Computed values

Calculations on MoBr6 (P-31m) (at 4.5 GPa) with PBEsol+DMFT yield a theoretical energy band gap of 0.00 eV.
With MS2, we obtain for Ga<sub>2</sub>InTi (P4/mmm) a theoretical energy band gap of 0.00 eV.
With HSE03, we obtain for MgHfIrAl (F-43m) a theoretical energy band gap of 1.37 eV.
Measurements on unstrained RhTi2 (phase not stated) find a band gap of 0 eV (a metal, no gap). Calculations on RhTi<sub>2</sub> (I4/mmm) (+0.5% equibiaxial strain in (100)) with HSE06 yield a theoretical energy band gap of 0.00 eV.